DFT results

- RbK2Cl3 [Immm], (010) surface, 6.4 Å film: PBE0@PBE IP 7.5 eV
- TaW7 [Pm-3], Hf_{Ta} center, 1 out of 8: r2SCAN energy of substitution 0.8 eV
- RbLiGeF6 [P312]: LDA average volume per atom 15 Å3/atom
- Ni2In3 [P-3m1], Ru_{In} center (11-fold site), 1 out of 18: HSE06 energy of substitution 2.0 eV